DFT results

* trigonal Mg2CdZn3Te6 (space group P3m1): MACE-MPA-0+D3(BJ) (machine-learned potential) V/N 31.3 Å^3/atom
* monoclinic GaAlN2 (space group Cm), +2.25% strain along the [100] axis, no transverse cell relaxation: DFT (PBEsol) strain energy per atom 5.854 meV per atom, stress along the uniaxial loading direction (positive for tension) 7.539 GPa